At the rev-vdW-DF2//r2SCAN+rVV10 level, the etch step (*N)(*O)2SiF + HCl(g) → (*N)(*O)SiClF + *OH (HCl breaking the Si-O back bond) on amorphous Si2N2O with 1.7 NH2, 3.4 OH and 3.4 NH per nm² (at the Si that starts bonded to F at 1.59, O at 1.62, O at 1.62 and N at 1.70 Å, whose 1.62 Å bond breaks, 1.18 nm² cell) (remark: not checked against measurements; a proton is already shared or passed in the adsorbed state; one patch of a glass that a learned potential made; one site of one small amorphous model; the surface is metastable, as it has a lower form) shows an adsorption energy of the pre-reaction complex (negative if exothermic) of -0.70 eV.
At the PBEsol on r2SCAN geometries level, one impact of a neutral 25 eV Ar atom on (100)-oriented Si₀.₅Ge₀.₅ (2×1 surface reconstruction, termination of 1 Cl/dimer atom) (along the surface normal, aimed 0.1 Å off the outermost atom (Cl), line of flight 0.10 Å from Cl located 2.0 Å above the top and 0.75 Å from Ge at the top, substrate at 0 K) (remark: not checked against measurements; not converged with the k-mesh; one trajectory, not a mean) shows a net impact-induced energy change after slab relaxation, counting departed species at rest and taking the unimpacted slab plus free projectile as zero of 5.58 eV.
At the DFT-PBEsol level, the band of the bend of OH bonded to two Al (the highest in wavenumber of 3 such; one mode per cell) at the reacting site before the step O-SiMe3* + AlMe3 → O-AlMe2* + SiMe4 (earlier: SiMe3(NMe2) binds at O-H and loses NMe2 as HNMe2) on hydroxylated α-Al₂O₃(0001) surface with 15.3 bridging OH groups per nm² (A_cell = 1.4 nm²) (remark: not checked against measurements; rough, from few k-points) shows an IR intensity per cell summed over both in-plane directions of 57 km/mol.
At the DD-r2SCAN level, Re_Ti in rutile titanium dioxide (spin state with total moment 0 μB for defect charge +3 and 1 μB for defect charge +2) (remark: depends on the cell's size; such values missed their lab check) shows an Eem for electron capture at q = +3 (vertical, if radiative) of 0.62 eV and a vertical excitation energy from the defect level to the CBM, initial charge state +2 of 2.57 eV.
According to r2SCAN on HSE06 geometries, Zr on La's site next to a vacancy of O in hexagonal La2O3 (P-3m1) (charge +2, spin 1/2, on the O site with 4 La at a mean 2.39 Å, about C3v symmetry, nucleus: O with 6 La at 2.59 to 2.82 Å, 2.59 Å from the atom with the most spin, mean of 3 alike) (remark: in a test radical the isotropic part was over 25% off the all-electron value) has an isotropic ¹⁷O HFCC of -6.49 MHz and an A_dip(¹⁷O) (A∥ = A_iso + 2A_dip) of -0.84 MHz.
At the DFT-HSE06 level, oxygen vacancy near the SiO₂/Si(110) interface (2.6 Å into the amorphous SiO2 from interface 1, total charge 0, reaction: Si-Si + H2 → Si-H + H-Si) (remark: one path at one site in one model; may include a change elsewhere in the stack; not checked against measurements) shows an energy of the initial state with respect to the neutral site plus free H₂ of 0.11 eV, a saddle-point energy relative to the neutral site and H₂ at infinite separation of 2.28 eV and an EFS − E(site⁰) − E(H₂, gas) of -0.69 eV.
At the r2SCAN on r2SCAN+rVV10 geometries level, an F atom (bonded to 3 Mg of the surface) of reacted WF6 (split into F5OW (with O from the slab, with no bond to the surface) and F (on Mg)) on hydroxylated (111)-oriented MgO slab with 13.1 bridged OH groups per nm² (adsorbate coverage of 1.09 per nm²) (remark: other products may be lower) shows a Bader effective charge of fluorine in the ground state of -0.88 e, a QTAIM charge of F in the presence of the core hole, including the hole's charge of -0.04 e and a ΔN_Bader of the adsorbate (core-hole state minus ground state, overestimates charge transfer) of 0.10.
According to PBE0-D3(BJ) on r2SCAN+rVV10 geometries, one N2 molecule in amorphous Nb₂O₅ network (remark: not checked against measurements; a learned potential made the glass; in some cells the energy may include a settling of the glass) has a solution energy E_sol at the lowest-energy site (gas-phase reference, negative = bound, median over 5 simulation cells) of -0.20 eV.
At the DFT-PBEsol level, a perovskite BaTiO₃/BaSnO₃ (001) superlattice (1 and 1 cation planes in turn, stress-free, space group Amm2, pseudocubic axes a ≤ b, single domain at 0 K and fixed strain) (remark: the same calculation in r2SCAN+rVV10 missed its lab check) shows a smallest principal static dielectric constant εs,min of 22.0, a second-largest eigenvalue of the total (electronic + ionic) dielectric tensor of 28.4 and a static dielectric constant κ along the highest-permittivity principal axis of 29.1.
According to ωB97X-D3(BJ), the OAT transition state for RhCl(PF₃)₂ + N₂O giving RhOCl(PF₃)₂ + N₂ in the gas phase (on the triplet surface) has a bond-breaking N···O distance of 1.24 Å, an order of the breaking nitrogen-oxygen bond from Mayer analysis of 1.31, a distance between the Rh and O atoms of the bond being made of 2.21 Å and a Mayer bond order of the developing rhodium–oxygen bond of 0.33.
At the rev-vdW-DF2 level, the reaction Al(CH3CH(CH2)CH3)3* → Al(CH3CH(CH2)CH3)2* + CH3CH(CH2)CH3* on Al/Ni-terminated NiAl(110) precovered with 1.2 acac per nm² (1.64 nm² cell, acac: acetylacetonate) (remark: this method missed its lab check on clean surfaces' barriers; the saddle has no imaginary mode on a rigid slab) shows a transition-state energy relative to the adsorbed reactant of 0.23 eV and a transition-state level on the energy profile, with the gas-phase reactant as zero of -1.08 eV.
According to HSE06 on r2SCAN geometries, an O atom (bonded to 2 Ga and 1 Zn; 3.96 Å from the defect) at an O vacancy (charge 0; the missing O was bonded to 2 Ga and 1 Zn; nearest metals Ga at 1.6 Å, Ga at 1.6 Å, Zn at 2.3 Å, Ga at 2.9 Å and Ga at 3.2 Å) in amorphous Ga-Zn oxide (Ga:Zn = 5:1) (remark: such values missed their lab check; a learned potential made the glass) has a ¹⁷O C_Q of 4.86 MHz.